DFT (r2SCAN) run on hexagonal Ba5Bi3 (P63/mcm), potassium at the barium position (14-fold site), 1 in 20 finished: lattice constant a = 10.32 Å, lattice constant c = 7.870 Å, mean distance from the doped site to its 14 nearest neighbours = 3.999 Å, change in volume per atom = -0.372 %
hybrid DFT (HSE06) run on rhombohedral Cd6ZnTe7 (R3m) finished: lattice constant a = 4.597 Å, lattice constant c = 79.01 Å
DFT (r2SCAN) run on rhombohedral Li7TaO6 (R3), tin at the lithium position (site 1 of 3), 1 in 14 finished: lattice constant a = 5.878 Å, lattice constant c = 14.44 Å, mean distance from the doped site to its 3 nearest neighbours = 2.198 Å, change in volume per atom = 12.75 %
DFT (r2SCAN) run on rhombohedral CoOsF6 (R-3), gold at the cobalt position, 1 in 4 finished: lattice constant a = 5.011 Å, lattice constant c = 14.45 Å, mean distance from the doped site to its 6 nearest neighbours = 2.367 Å, change in volume per atom = 3.747 %
r2SCAN+rVV10 run on WMoSTe3 (Cm), Sb substituting for Te (site 1 of 3), 1 in 12 finished: lattice constant a = 6.910 Å, lattice constant b = 27.48 Å, lattice constant c = 3.448 Å, mean distance from the doped site to its 3 nearest neighbours = 2.752 Å, change in volume per atom = -0.960 %
DFT (r2SCAN) run on triclinic Y3Ag3Al7Ge (P1), far pair finished: lattice constant a = 8.263 Å, lattice constant b = 8.340 Å, lattice constant c = 8.698 Å, shortest distance between the two Ge atoms = 4.456 Å
DFT (r2SCAN) run on chalcopyrite CuInS2 (I-42d), Li substituting for Cu, 1 in 8 finished: lattice constant a = 5.538 Å, lattice constant c = 11.15 Å, mean distance from the doped site to its 4 nearest neighbours = 2.398 Å, change in volume per atom = 0.756 %
DFT (r2SCAN) run on monoclinic Zr2ZnSi (C2) finished: lattice constant a = 3.841 Å, lattice constant b = 10.14 Å, lattice constant c = 3.778 Å
DFT (r2SCAN) run on tetragonal CoAg2Al2 (I4mm), gallium at the aluminum position (12-fold site), 1 in 10 finished: lattice constant a = 3.003 Å, lattice constant c = 16.50 Å, mean distance from the doped site to its 12 nearest neighbours = 2.853 Å, change in volume per atom = 0.323 %
DFT (r2SCAN) run on cubic PdGeTe (P213) finished: lattice constant a = 6.328 Å
DFT (PBEsol) run on Mn (R-3m) finished: lattice constant a = 2.454 Å, lattice constant c = 17.82 Å, density = 8.834 g/cm³, mean distance to the nearest neighbour = 2.433 Å, shortest distance between two atoms = 2.432 Å; vs experiment: Mn (α, complex cubic, I-43m): density 7.4 g/cm³
DFT (r2SCAN) run on tetragonal PdAg8 (I4/mmm) finished: lattice constant a = 8.642 Å, lattice constant c = 4.089 Å
r2SCAN+D3(BJ) run on PdPS (Pbcn), Se substituting for S, 1 in 16 finished: lattice constant a = 13.38 Å, lattice constant b = 5.688 Å, lattice constant c = 5.704 Å, mean distance from the doped site to its 3 nearest neighbours = 2.378 Å, change in volume per atom = 0.555 %
DFT (r2SCAN) run on tetragonal Y2IrPdC (P4/mmm) finished: lattice constant a = 4.972 Å, lattice constant c = 3.815 Å
DFT (PBEsol) run on U2RuC2 (I4/mmm) finished: lattice constant a = 3.397 Å, lattice constant c = 12.31 Å, density = 14.05 g/cm³, mean distance to the nearest neighbour = 2.181 Å, shortest distance between two atoms = 2.128 Å; vs experiment: c = 12.57 Å (filled MoSi2 type)
DFT (r2SCAN) run on K2Pt (Fm-3m), Sr substituting for K, 1 in 16 finished: lattice constant a = 7.543 Å, mean distance from the doped site to its 4 nearest neighbours = 3.060 Å, change in volume per atom = -0.171 %
DFT (r2SCAN) run on monoclinic YTl2BiS4 (P2/m) finished: lattice constant a = 7.077 Å, lattice constant b = 4.064 Å, lattice constant c = 7.815 Å
DFT (r2SCAN) run on tetragonal MgPt5P (P4/mmm), antimony at the phosphorus position, 1 in 4 finished: lattice constant a = 3.941 Å, lattice constant c = 7.062 Å, mean distance from the doped site to its 8 nearest neighbours = 2.578 Å, change in volume per atom = 3.142 %
DFT (r2SCAN) run on tetragonal Hf5PtZn4 (P4/mmm), indium at the zinc position (next to 8 Hf, 1 Pt and 5 Zn), 1 in 16 finished: lattice constant a = 3.351 Å, lattice constant c = 16.01 Å, mean distance from the doped site to its 14 nearest neighbours = 3.100 Å, change in volume per atom = 1.117 %
r2SCAN+D3(BJ) run on PdSe6I2, Bi substituting for Se (site 2 of 3) in a sheet, 1 in 24 finished: lattice constant a = 4.438 Å, lattice constant b = 8.723 Å, height between the outermost atoms = 4.567 Å, mean distance from the doped site to its 2 nearest neighbours = 2.783 Å, change in area per atom = -0.118 %
DFT (r2SCAN) run on tetragonal bismuth tungsten oxide (Bi2WO6) (P42/mnm), fluorine at the oxygen position (2-fold site), 1 in 24 finished: lattice constant a = 5.014 Å, lattice constant c = 10.48 Å, mean distance from the doped site to its nearest neighbour = 2.079 Å, change in volume per atom = 0.425 %
DFT (r2SCAN) run on tetragonal Cu2Sn (P4/nmm), bismuth at the tin position, 1 in 8 finished: lattice constant a = 3.933 Å, lattice constant c = 6.186 Å, mean distance from the doped site to its 9 nearest neighbours = 2.810 Å, change in volume per atom = 1.616 %
DFT (r2SCAN) run on orthorhombic Ag5Al (Pmmn) (remark: doubtful: the k-mesh, or the interpolation on it, may be too coarse) finished: lattice constant a = 3.915 Å, lattice constant b = 8.904 Å, lattice constant c = 5.812 Å
DFT (r2SCAN) run on hexagonal ruthenium monoboride (RuB) (P-6m2), zinc at the ruthenium position, 5.56% Zn finished: lattice constant a = 2.865 Å, lattice constant c = 2.840 Å, mean distance from the doped site to its 6 nearest neighbours = 2.235 Å, change in volume per atom = 0.375 %